First-principles data

ωB97M-V/SMD//B3LYP-D4 gives the aqueous cleavage of the Si-O bond of Si(OSi(OH)3)2(OH)-OSi(OH)3 (a cluster model of SiO2) by HF2⁻ (3 further explicit waters, etchant at 1 mol/L, associative path) (remark: this method missed its lab check) an electronic energy of the entrance-channel complex relative to the separated-reactant asymptote of -87.7 kJ/mol, an electronic energy of the first saddle point (Si–F bond making with H transfer) relative to the separated-reactant asymptote of -39.7 kJ/mol, an electronic energy of the intermediate adduct with respect to the isolated reactants of -65.0 kJ/mol, a relative electronic energy of transition state 2 (Si-O scission and H transfer, separated reactants as zero) of -45.7 kJ/mol and a relative electronic energy of the product complex (separated reactants set to zero) of -79.9 kJ/mol.
ωB97M-V/SMD//B3LYP-D4 gives the aqueous cleavage of the Si-O bond of Si(OSiH3)2(OH)-OSiH3 (a cluster model of SiO2) by F⁻ (3 further explicit waters, etchant at 1 mol/L, associative path) (remark: this method missed its lab check) an electronic energy of the entrance-channel complex relative to the separated-reactant asymptote of -55.2 kJ/mol, an E<sub>el</sub>(TS1, Si-F formation) − E<sub>el</sub>(separated reactants) of -49.2 kJ/mol, an electronic energy of the intermediate adduct with respect to the isolated reactants of -62.1 kJ/mol, a ΔE(TS2, Si–O cleavage) relative to separated reactants of -10.1 kJ/mol and a relative electronic energy of the product complex (separated reactants set to zero) of -41.6 kJ/mol.
ωB97M-V/SMD//B3LYP-D4 gives the Si–Si cleavage step involving two HF molecules in aqueous silicon etching (cluster model SiH<sub>2</sub>(SiH<sub>3</sub>)-SiH<sub>3</sub>) (3 further explicit waters, etchant at 1 mol/L, its parts already together, direct path with no adduct) (remark: this method missed its lab check) an electronic energy of the entrance-channel complex relative to the separated-reactant asymptote of -20.5 kJ/mol, an electronic energy of the transition state relative to the separated reactants (Si-F forms, Si-Si breaks and 5 H transfers) of 73.3 kJ/mol and a relative electronic energy of the product complex (separated reactants set to zero) of -95.5 kJ/mol.
ωB97M-V/SMD//B3LYP-D4 predicts that the aqueous oxidation of the Ge-Ge bond of GeH(GeH3)F-GeH3 (a cluster model of germanium) by H2O2 (3 further explicit waters, etchant at 1 mol/L, multistep oxidation) (remark: this method missed its lab check) has an electronic energy of the entrance-channel complex relative to the separated-reactant asymptote of -30.7 kJ/mol, a ΔE<sub>el</sub>(separated reactants → TS1, Ge–O formation + 2 H transfers) of 16.2 kJ/mol, an electronic energy of the intermediate adduct with respect to the isolated reactants of 13.3 kJ/mol, an electronic energy of the second transition state relative to the separated reactants (2 Ge-O bonds form, Ge-Ge breaks and O-O breaks) of 79.2 kJ/mol and a relative electronic energy of the product complex (separated reactants set to zero) of -407.9 kJ/mol.
ωB97M-V/SMD//B3LYP-D4 gives Si-Si bond cleavage in Si(SiH<sub>3</sub>)F<sub>2</sub>-SiH<sub>3</sub> (a cluster model of silicon) by HF in aqueous solution (6 further explicit waters, etchant at 1 mol/L, associative path) (remark: this method missed its lab check) an electronic energy of the entrance-channel complex relative to the separated-reactant asymptote of -38.8 kJ/mol, an E<sub>el</sub>(TS1, Si-F formation) − E<sub>el</sub>(separated reactants) of -40.0 kJ/mol, a first-intermediate (adduct) electronic energy relative to the free reactants of -63.5 kJ/mol, a TS2 electronic energy referenced to the free reactants (Si-Si bond-breaking step) of 8.8 kJ/mol, an electronic energy of the post-cleavage intermediate Int2 (new ligand on the central atom) relative to the separated-reactant asymptote of 3.5 kJ/mol and an electronic energy of TS3 (2 H transfers) relative to the separated reactants of 2.4 kJ/mol.
ωB97M-V/SMD//B3LYP-D4 predicts that F⁻-induced scission of the Ge-H bond of GeH(GeH<sub>3</sub>)<sub>2</sub>-H (a Ge model cluster) in water (6 further explicit waters, etchant at 1 mol/L, direct path with no adduct) (remark: this method missed its lab check) has an electronic energy of the entrance-channel complex relative to the separated-reactant asymptote of -30.1 kJ/mol, an electronic energy of the transition state relative to the separated reactants (Ge-F forms, Ge-H breaks and H transfer) of 110.9 kJ/mol and a relative electronic energy of the product complex (separated reactants set to zero) of 17.7 kJ/mol.
ωB97M-V/SMD//B3LYP-D4 gives aqueous-phase oxidation of the germanium–hydrogen bond in GeH<sub>3</sub>-H by peroxyacetic acid (3 further explicit waters, etchant at 1 mol/L, one-step oxidation) (remark: this method missed its lab check) an electronic energy of the entrance-channel complex relative to the separated-reactant asymptote of -18.7 kJ/mol and a relative electronic energy of the product complex (separated reactants set to zero) of -394.8 kJ/mol.
ωB97M-V/SMD//B3LYP-D4 gives the aqueous cleavage of the Si-C bond of Si(CH2SiH3)(OH)2-CH2SiH3 (a cluster model of SiC or SiCO) by F⁻ (3 further explicit waters, etchant at 1 mol/L, associative path) (remark: this method missed its lab check) an electronic energy of the entrance-channel complex relative to the separated-reactant asymptote of -54.2 kJ/mol, an E<sub>el</sub>(TS1, Si-F formation) − E<sub>el</sub>(separated reactants) of -16.4 kJ/mol, an electronic energy of the intermediate adduct with respect to the isolated reactants of -26.6 kJ/mol, a relative electronic energy of transition state 2 (Si-C scission and H transfer, separated reactants as zero) of 74.6 kJ/mol and a relative electronic energy of the product complex (separated reactants set to zero) of -118.4 kJ/mol.
ωB97M-V/SMD//B3LYP-D4 predicts that the aqueous cleavage of the Si-O bond of Si(OPO(OH)2)(OSiH3)2-OSiH3 (a cluster model of SiO2) by HF2⁻ (3 further explicit waters, etchant at 1 mol/L, associative path) (remark: this method missed its lab check) has an electronic energy of the entrance-channel complex relative to the separated-reactant asymptote of -82.9 kJ/mol, an electronic energy of the first saddle point (Si–F bond making with H transfer) relative to the separated-reactant asymptote of -62.8 kJ/mol, a first-intermediate (adduct) electronic energy relative to the free reactants of -88.1 kJ/mol, an electronic energy of the transition state involving 2 hydrogen transfers (TS2) referenced to the infinitely separated reactants of -66.3 kJ/mol, an INT2 (adduct) electronic energy relative to infinitely separated reactants of -71.4 kJ/mol and a ΔE(TS3, Si–O cleavage) relative to isolated reactants of -71.4 kJ/mol.
ωB97M-V/SMD//B3LYP-D4 predicts that Si-N bond breaking by F⁻(aq) in SiCN modeled as a Si(OH)<sub>3</sub>-NHCH<sub>3</sub> cluster (3 further explicit waters, etchant at 1 mol/L, associative path) (remark: this method missed its lab check) has an electronic energy of the entrance-channel complex relative to the separated-reactant asymptote of -62.8 kJ/mol, an E<sub>el</sub>(TS1, Si-F formation) − E<sub>el</sub>(separated reactants) of -31.8 kJ/mol, a first-intermediate (adduct) electronic energy relative to the free reactants of -50.0 kJ/mol, a ΔE<sub>elec</sub> of the H-transfer transition state TS2 vs. separated reactants of -35.1 kJ/mol, an INT2 (adduct) electronic energy relative to infinitely separated reactants of -61.6 kJ/mol and a ΔE(TS3, H transfer) relative to isolated reactants of -53.6 kJ/mol.
ωB97M-V/SMD//B3LYP-D4 predicts that Hf-O bond breaking by F⁻(aq) in HfO<sub>2</sub> modeled as a Hf(OH)<sub>3</sub>-OHf(OH)<sub>3</sub> cluster (no further explicit waters, etchant at 1 mol/L, a path on which the metal first binds the new group) (remark: this method missed its lab check; includes the metal's uptake of water; the metal may hold too few waters; with so few waters the separated reactants lie too high, so the etchant seems too reactive; forms with a further bridge, which can be much lower, were left out) has an electronic energy of the entrance-channel complex relative to the separated-reactant asymptote of -71.1 kJ/mol, an E<sub>el</sub>(TS1, Hf-F formation) − E<sub>el</sub>(separated reactants) of -65.8 kJ/mol, an electronic energy ΔE of intermediate 1 (bond unbroken, new ligand other than H₂O on the metal centre) with respect to the free reactants of -145.7 kJ/mol, a ΔE<sub>elec</sub> of the H-transfer transition state TS2 vs. separated reactants of -27.2 kJ/mol, a ΔE<sub>el</sub> of INT2 vs. separated reactants (scissile bond intact, new non-aqua ligand on the metal) of -92.4 kJ/mol and a ΔE(TS3, Hf–O cleavage) relative to isolated reactants of -41.1 kJ/mol.
ωB97M-V/SMD//B3LYP-D4 gives aqueous-phase silicon–nitrogen bond scission by H<sub>3</sub>PO<sub>4</sub> in silicon oxynitride modeled as the Si(OSiH<sub>3</sub>)<sub>2</sub>(OH)-NHSiH<sub>3</sub> cluster (3 further explicit waters, etchant at 1 mol/L, associative path) (remark: this method missed its lab check) an electronic energy of the entrance-channel complex relative to the separated-reactant asymptote of -41.1 kJ/mol, an E<sub>el</sub>(TS1, Si-O formation) − E<sub>el</sub>(separated reactants) of -35.7 kJ/mol, an electronic energy of the intermediate adduct with respect to the isolated reactants of -71.3 kJ/mol, a ΔE(TS2, Si–N cleavage) relative to separated reactants of -58.0 kJ/mol and a relative electronic energy of the product complex (separated reactants set to zero) of -110.9 kJ/mol.